crystal  space group  case  method  remark  result  experimental value
GaAl2P3  Imm2  under 8 GPa pressure  PET-OMAD-S (machine-learned potential)  -  Tr(κL)/3 at room temperature 33.71 W/(m·K); direction-averaged lattice contribution to the thermal conductivity at room temperature with every element isotopically pure 34.30 W/(m·K)  -
BeCd2O3  Imm2  -  MACE-MPA-0 (machine-learned potential)  -  atomic volume 13 Å³ per atom  -
Pd5In  P2/m  -  HSEsol  -  calculated band gap Eg 0.0 eV  -
Sc2Se  P-3m1  -  revTPSS  -  atomic volume 22 Å³ per atom  -
ScReNi4  F-43m  -  DFT (PBEsol)  -  net spin moment 0.4 μB/atom  -
WNi3Mg2  P4/mmm  -  DFT-LDA  -  ΔHf -0.1 eV atom⁻¹  -
beta-molybdenum monoboride  Cmcm  +1.6% biaxial strain parallel to (001), zero out-of-plane strain  MACE-MPA-0 (machine-learned potential)  without LO-TO splitting  top zone-centre optical mode 643 cm^-1  -
chalcopyrite ZnSnAs2  I-42d  +1% biaxial strain in the (001) plane, other dimensions held  HSE06 hybrid DFT  -  calculated band gap Eg 0.5 eV  unstrained ZnSnAs2 (I-42d): band gap 0.67 eV
PtNi3O6  R3  -  MACE-MPA-0 (machine-learned potential)  -  polycrystalline shear modulus in the Voigt-Reuss-Hill approximation 62.28 GPa; VRH Young's modulus 163.6 GPa; single-crystal elastic constant C11 232.1 GPa; single-crystal elastic constant C12 107.2 GPa; single-crystal elastic constant C13 106.0 GPa; single-crystal elastic constant C33 214.5 GPa  -
Sc2Te  P4/nmm  -  HSE03  doubtful: it relaxed to a cell whose proportions differ from the given one's by over 8%  calculated band gap Eg 0.0 eV  -
rhombohedral double perovskite Ba2BiTaO6  -  -  r2SCAN meta-GGA  without LO-TO splitting  top zone-centre optical mode 775 cm^-1  -
TaZnGe2  P4/nmm  -  PET-OMat-S (machine-learned potential)  -  ΔHf 0.0 eV atom⁻¹  -
chalcopyrite CGSe  -  under biaxial strain of -0.5% in the (100) plane  HSE06 hybrid DFT  -  c-axis length 11.05 angstrom; density ρ 5.477 g/cm^3; mean distance to the closest neighbouring atom 2.427 angstrom; distance from gallium to the closest atom in its first coordination shell 2.425 angstrom; d_max from Ga to its first coordination shell 2.426 angstrom; perpendicular strain ε⊥ along the (100) normal 0.562 %  unstrained CuGaSe2 (chalcopyrite, I-42d): a = 5.614, c = 11.03 Å (298 K), density 5.57 g/cm³ (X-ray density, X-ray diffraction)
ordered Ba0.5Ca0.5NiSi  P4mm  -  rSCAN  -  electronic density of states near the Fermi level (within about 0.4 eV) 0.675 states/eV per atom  -
InAl3N3As  P3m1  -  PET-OMat-S (machine-learned potential)  -  atomic volume 15 Å³ per atom  -
ordered Cd0.75Hg0.25S0.25Te0.75  P3m1  -  PET-MAD-S 1.6 (machine-learned potential)  -  polycrystalline shear modulus in the Voigt-Reuss-Hill approximation 9.27 GPa; VRH Young's modulus 25.88 GPa; single-crystal elastic constant C11 54.67 GPa; single-crystal elastic constant C12 35.44 GPa; single-crystal elastic constant C13 30.60 GPa; single-crystal elastic constant C33 70.46 GPa  -